{"compound": "Sn3Pb3Si2", "space_group": "No. 156", "method": "PET-OMat-S (machine-learned potential)", "volume [Å³ per atom]": 35}